- (2×2)-O/Ru(0001) (0.25 ML, hcp hollow), Si atom (in C3H9Si; bonded to 3 C, and to O of the surface) of the adsorbed product of the step SiMe3(NMe2) → SiMe3* + NMe2*, surface coverage 0.99 nm⁻²: RPBE ΔSCF on r2SCAN+rVV10 geometries (remark: not checked against measurements; the product may have lower forms) core-level Si 2p3/2 binding-energy shift (relative to Si bonded to N and 3 C in gaseous SiMe3(NMe2), after adding the adsorbate-free surface's work function) -0.04 eV
- amorphous SiO$_{2}$ with a surface OH density of 4.1 nm⁻², Si atom (in a molecule with no bond to the surface; bonded to N and 3 C; one of 2 alike) of intact adsorbed SiMe3(NHSiMe3), surface coverage 0.69 nm⁻²: r2SCAN ΔSCF on r2SCAN+rVV10 geometries (remark: not checked against measurements; one small patch, and a learned potential made the glass; the surface is metastable, as it has a lower form) core-level Si 2p3/2 binding-energy shift (relative to Si bonded to N and 3 C in gaseous SiMe3(NHSiMe3)) -0.14 eV, initial-state part of the Si 2p3/2 shift (relative to Si bonded to N and 3 C in gaseous SiMe3(NHSiMe3)) 0.49 eV, final-state (screening) part of the Si 2p3/2 shift (relative to Si bonded to N and 3 C in gaseous SiMe3(NHSiMe3)) -0.63 eV
- pristine NiSi(010) in the Pnma setting with b as the smallest lattice parameter, Si atom (bonded to C and 3 Cl, and to Si of the surface) of intact adsorbed SiMeCl3, surface coverage 0.89 nm⁻²: PBEsol ΔSCF on r2SCAN+rVV10 geometries (remark: not checked against measurements; the thin slab distorts; the surface is metastable, as it has a lower form; at best metastable, as a reacted form is lower) core-level Si 2p3/2 binding-energy shift (relative to Si bonded to C and 3 Cl in gaseous SiMeCl3, after adding the adsorbate-free surface's work function) -2.93 eV
- bare Si(100) slab with p(2×2) dimer buckling, Si atom (in ClSi; bonded to Cl, and to 3 Si of the surface) of reacted SiCl2 (split into ClSi (on Si) and Cl (on Si)), surface coverage 0.85 nm⁻²: PBEsol ΔSCF on r2SCAN+rVV10 geometries (remark: not checked against measurements; other products may be lower) core-level Si 2p3/2 binding-energy shift (relative to Si bonded to 2 Cl in gaseous SiCl2) -3.70 eV
- clean Ir(111), Si atom (in C4H13NSi2; bonded to N and 2 C, and to Ir of the surface; one of 2 alike) of reacted SiMe3(NHSiMe3) (split into C4H13NSi2 (on Ir) and 2 × CH3 (on Ir)), surface coverage 0.98 nm⁻²: r2SCAN ΔSCF on r2SCAN+rVV10 geometries (remark: not checked against measurements; other products may be lower) core-level Si 2p3/2 binding-energy shift (relative to Si bonded to N and 3 C in gaseous SiMe3(NHSiMe3), after adding the adsorbate-free surface's work function) -0.05 eV, initial-state part of the Si 2p3/2 shift (relative to Si bonded to N and 3 C in gaseous SiMe3(NHSiMe3), after adding the adsorbate-free surface's work function) 2.37 eV, final-state (screening) part of the Si 2p3/2 shift (relative to Si bonded to N and 3 C in gaseous SiMe3(NHSiMe3), after adding the adsorbate-free surface's work function) -2.42 eV
- bare monoclinic HfO2(-111), Si atom (in SiH3; bonded to 3 H, and to O of the surface) of reacted SiH4 (split into SiH3 (on O) and H (on Hf)), coverage 0.76 per nm²: PBEsol ΔSCF on r2SCAN+rVV10 geometries (remark: not checked against measurements; other products may be lower) core-level Si 2p3/2 binding-energy shift (relative to Si bonded to 4 H in gaseous SiH4) -1.33 eV
- hydroxylated α-Al2O3(0001), with 15.3 bridging OH per nm², Si atom (in C3H7Cl2Si; bonded to C and 2 Cl, and to O of the surface) of the adsorbed product of the step O-H* + Si(nPr)Cl3 → O-Si(nPr)Cl2* + HCl, coverage 0.73 per nm²: PBEsol ΔSCF on r2SCAN+rVV10 geometries (remark: not checked against measurements; the product may have lower forms) core-level Si 2p3/2 binding-energy shift (relative to Si bonded to C and 3 Cl in gaseous Si(nPr)Cl3) -2.33 eV
- Mo(110) slab with a p(2×1) array of O adatoms in threefold-coordinated hollows (½ monolayer), Si atom (in C3H9Si; bonded to 3 C, and to O of the surface) of reacted SiMe3(OEt) (split into C3H9Si (on O) and C2H5O (on Mo)), surface coverage 0.89 nm⁻²: r2SCAN ΔSCF on r2SCAN+rVV10 geometries (remark: not checked against measurements; other products may be lower) core-level Si 2p3/2 binding-energy shift (relative to Si bonded to O and 3 C in gaseous SiMe3(OEt), after adding the adsorbate-free surface's work function) -0.04 eV, initial-state part of the Si 2p3/2 shift (relative to Si bonded to O and 3 C in gaseous SiMe3(OEt), after adding the adsorbate-free surface's work function) 1.74 eV, final-state (screening) part of the Si 2p3/2 shift (relative to Si bonded to O and 3 C in gaseous SiMe3(OEt), after adding the adsorbate-free surface's work function) -1.78 eV